At the DFT (PBEsol) level, VP2O7 (P21/c) (-2.4% biaxial strain in the (001) plane) shows a net spin moment of 0.10 μB/atom. According to DFT (PBE), 2H-SiGe has a calculated lowest direct band-gap energy E_dir of 0.377 eV. According to DFT (PBEsol), spinel Mg2SiO4 (+5.4% shear, axes [001] and [110]) has a m_h* (harmonic average over directions) of 2.086 mₑ. At the PBEsol+D3(BJ) level, Na2S (Fm-3m) shows a lowest Γ-point phonon frequency excluding acoustic modes (imaginary reported as negative) of 214.5 cm⁻¹.